According to r2SCAN+rVV10, the band of the antisymmetric C-H stretch of CH3 bonded to Si (6 modes per cell) at the reacting site after the step S-H* + SiMe3(NMe2) → S-SiMe3* + HNMe2 on Ge(100)-(2×1), with one SH and one H on each dimer, and every SH on the same side of the row (1.3 nm² cell) (remark: not checked against measurements; the product may have lower forms) has a surface-normal component of the infrared intensity per cell of 15 km/mol.
According to r2SCAN+rVV10, the band of the skeletal bend at Si bonded to C, two N and O (mixed with the skeletal bend at N bonded to two C and Si; 2 modes per cell) at the reacting site after the step O-H* + SiMe2(NMe2)2 → O-SiMe(NMe2)2* + CH4 on amorphous SiO2 with 4.1 OH per nm² (1.5 nm² cell) (remark: not checked against measurements; one small patch, and a learned potential made the glass; the product may have lower forms) has a surface-normal component of the infrared intensity per cell of 8.3 km/mol.
According to r2SCAN+rVV10, the band of the Ge-B stretch of BH2 bonded to two Ge (the lower in wavenumber of 2 such; one mode per cell) at the reacting site after the step BH3(g) + H* → BH2* + H2(g) (at a surface Ge atom next to Ge) on H-covered Si(001)-2×1 (2.4 nm² cell) (remark: not checked against measurements; the product may have lower forms) has a surface-normal component of the infrared intensity per cell of 0.0 km/mol.
According to r2SCAN+rVV10, the band of the antisymmetric C-H stretch of CH3 bonded to N (the 3rd highest in wavenumber of 3 such; 6 modes per cell) at the reacting site after the step Si-H* + Hf(NMe2)4 → Si-Hf(NMe2)3* + HNMe2 on 4H-SiC(0001), with one H on each top Si atom (1.0 nm² cell) (remark: not checked against measurements; the product may have lower forms) has a surface-normal component of the infrared intensity per cell of 130 km/mol.
According to rev-vdW-DF2, the band of the skeletal bend at C bonded to three C and N (mixed with the skeletal bend at SiH2 bonded to N and O; the 3rd highest in wavenumber of 3 such; one mode per cell) at the reacting site before the step O-H* + O-SiH2(NHtBu)* → (O)2SiH2* + tBuNH2 (earlier: SiH2(NHtBu)2 binds at O-H and loses NHtBu as tBuNH2) on amorphous InGaZnO4 surface carrying 6.9 × 10¹⁴ OH/cm² (computational cell 1.2 nm² in area) (remark: not checked against measurements; one small patch, and a learned potential made the glass) has a surface-normal component of the infrared intensity per cell of 0.0 km/mol.
According to rev-vdW-DF2, the band of the rock of CH3 bonded to C (mixed with the wag of CH2 bonded to C and Zn; the 2nd highest in wavenumber of 4 such; one mode per cell) at the reacting site before the step ZnEt* → Zn* + Et* (earlier: ZnEt2 dissociates at its bond to Et) on clean Ru(0001) surface (computational cell 1.0 nm² in area) (remark: not checked against measurements) has a surface-normal component of the infrared intensity per cell of 44 km/mol.
At the HSE06-D3(BJ) level, the band of the N-H stretch of hydrogen-bonded NH bonded to two Si (one mode per cell) at the reacting site after the step N-H* + SiMe3(NMe2) → N-SiMe3* + HNMe2 on β-Si3N4(10-10) with NH2 and NH coverages of 4.5 and 4.5 nm⁻² (computational cell 1.3 nm² in area) (remark: not checked against measurements; the product may have lower forms) shows a surface-normal component of the infrared intensity per cell of 0.4 km/mol.
According to r2SCAN+rVV10, the band of the rock of CH3 bonded to N (the 2nd highest in wavenumber of 4 such; one mode per cell) at the reacting site before the step NMe2* + H* → HNMe2 (earlier: HNMe2 dissociates at a bond to H) on clean Mo(110) surface (computational cell 1.1 nm² in area) (remark: not checked against measurements) has a surface-normal component of the infrared intensity per cell of 0.0 km/mol.
According to rev-vdW-DF2, the band of the O-H stretch of hydrogen-bonded OH bonded to two Al (one mode per cell) at the reacting site before the step Ru(dmbd)(CO)3 → Ru(dmbd)(CO)2* + CO (dmbd = 2,3-dimethylbutadiene) on surface-hydroxylated α-Al2O3(0001) with bridge-bonded OH at an areal density of 15.3 nm⁻² (computational cell 1.4 nm² in area) (remark: not checked against measurements) has a surface-normal component of the infrared intensity per cell of 0.2 km/mol.
At the rev-vdW-DF2 level, the band of the Mo-O stretch of O bonded to Mo (the higher in wavenumber of 2 such; one mode per cell) at the reacting site after the step O-H* + MoOCl4 → O-MoOCl3* + HCl on hydroxylated monoclinic HfO2(-111), with 2.3 terminal OH and 2.3 bridging OH per nm² (1.3 nm² cell) (remark: not checked against measurements; other bonds also changed, which the equation doesn't show; the product may have lower forms) shows a surface-normal component of the infrared intensity per cell of 74 km/mol.
At the r2SCAN+rVV10 level, the band of the skeletal bend at N bonded to two C and two Cu (mixed with the symmetric Cu-N stretch of N bonded to two C and two Cu; rock of CH3 bonded to N; one mode per cell) at the reacting site after the step SiMe3(NMe2) → SiMe3* + NMe2* on clean Cu(110) surface (computational cell 1.1 nm² in area) (remark: not checked against measurements; the product may have lower forms) shows a surface-normal component of the infrared intensity per cell of 0.5 km/mol.
According to rev-vdW-DF2, the band of the symmetric N-C stretch of CH3 bonded to N (one mode per cell) at the reacting site after the step SiMe3(NMe2) → SiMe3* + NMe2* on bare β-Ga2O3(010) (1.4 nm² cell) (remark: not checked against measurements; the product may have lower forms) has a surface-normal component of the infrared intensity per cell of 33 km/mol.